1. BaCu2HfSe4 in C2/m: r²SCAN electronic permittivity by r2SCAN 9.32
2. BaSbO3 in R-3: r²SCAN electronic permittivity by r2SCAN 5.97
3. Mg3CdS4 in Pmn21: r²SCAN electronic permittivity by r2SCAN 4.11
4. cubic CsPbBr3 in Pm-3m: r²SCAN electronic permittivity by r2SCAN 4.29
5. Sc4N2S3 in No. 52: r²SCAN electronic permittivity by r2SCAN 7.16
6. lutetium trichloride in No. 148: r²SCAN electronic permittivity by r2SCAN 2.84
7. SrCdPF in No. 129: r²SCAN electronic permittivity by r2SCAN 6.51
8. SrCdSbH in P4/nmm: r²SCAN electronic permittivity by r2SCAN 10.02
9. Cs2PdAs2 (cesium palladium arsenide) in No. 63: r²SCAN electronic permittivity by r2SCAN 6.91
10. Al3PSe3 in No. 8: r²SCAN electronic permittivity by r2SCAN 5.98
11. CaZn2P2 (calcium zinc phosphide) in No. 164: r²SCAN electronic permittivity by r2SCAN 9.65
12. RbP3O8 in P1: r²SCAN electronic permittivity by r2SCAN 1.99
13. cubic perovskite caesium cadmium fluoride: r²SCAN electronic permittivity by r2SCAN 2.50
14. LiCuF4 (lithium copper fluoride) in No. 14: r²SCAN electronic permittivity by r2SCAN 4.27
15. Ba2SnP4 (barium tin phosphide) in No. 122: r²SCAN electronic permittivity by r2SCAN 8.92
16. dimagnesium silicate in No. 70: r²SCAN electronic permittivity by r2SCAN 2.80
17. CsCu3Se2 (cesium copper selenide) in No. 166: r²SCAN electronic permittivity by r2SCAN 5.07
18. WTeS in No. 160: r²SCAN electronic permittivity by r2SCAN 13.24
19. Lu2HfO5 (lutetium hafnium oxide) in No. 2: r²SCAN electronic permittivity by r2SCAN 4.11
20. Ba3Lu4O9 (barium lutetium oxide) in No. 146: r²SCAN electronic permittivity by r2SCAN 4.02
21. RaBaSiS4 in Pnma: r²SCAN electronic permittivity by r2SCAN 4.66
22. RbSnF3 (rubidium tin fluoride) in No. 160: r²SCAN electronic permittivity by r2SCAN 2.73
23. Be2PtS3 (beryllium platinum sulfide) in No. 131: r²SCAN electronic permittivity by r2SCAN 7.11
24. TlInCl2 (thallium indium chloride) in No. 2: r²SCAN electronic permittivity by r2SCAN 5.66
25. anhydrous lithium hydroxide in No. 40: r²SCAN electronic permittivity by r2SCAN 2.32
26. Si3ON3H in No. 4: r²SCAN electronic permittivity by r2SCAN 3.18
27. LiMgAs in F-43m: r²SCAN electronic permittivity by r2SCAN 6.80
28. RbAuSe (rubidium gold selenide) in No. 63: r²SCAN electronic permittivity by r2SCAN 4.58
29. La2IBr2 in C2/m: r²SCAN electronic permittivity by r2SCAN 9.82
30. Ag2BiO3 (silver bismuth oxide) in No. 34: r²SCAN electronic permittivity by r2SCAN 8.46
31. double perovskite Sr2CdTeO6: r²SCAN electronic permittivity by r2SCAN 3.85
32. chalcopyrite copper thiogallate in No. 122: r²SCAN electronic permittivity by r2SCAN 7.43; vs expt.: electronic permittivity = 6.15 (298 K)